Task: estimate the r²SCAN+rVV10 result for Ba2IrSi [R3m].
Answer: shear modulus 6.3 GPa, Young's modulus 17.5 GPa, Poisson ratio 0.39, density 5.96 g/cm³, hydrostatic bulk modulus 23.1 GPa and universal anisotropy index 31

Q: What does r2SCAN give for benitoite-type BaTiGe₃O₉?
A: The shear modulus is 47.3 GPa, the Young's modulus is 123 GPa, the Poisson ratio is 0.30, the density is 4.42 g/cm³, the hydrostatic bulk modulus is 104 GPa and the universal anisotropy index is 0.07.

Task: estimate the r2SCAN result for Mg2NiGa [P63/mmc].
Answer: shear modulus 48.1 GPa, Young's modulus 119 GPa, Poisson ratio 0.24, density 4.45 g/cm³, hydrostatic bulk modulus 72.3 GPa and universal anisotropy index 0.33

Task: estimate the r2SCAN result for Al2 Co1 Ir2 Mg1 Ti2 [No. 115].
Answer: shear modulus 92.1 GPa, Young's modulus 235 GPa, Poisson ratio 0.28, density 8.96 g/cm³, hydrostatic bulk modulus 177 GPa and universal anisotropy index 0.99